Ag2Zn5Al (I4/mmm), neutral Ag-on-Al antisite, 32-atom cell; DFT (PBEsol); DOS near E$_F$ (about ±0.4 eV): 0.274 states/eV per atom
D019 WIr3 (P63/mmc), Ru substituting for W, 1 in 6; SG4; DOS near E$_F$ (about ±0.4 eV): 0.703 states/eV per atom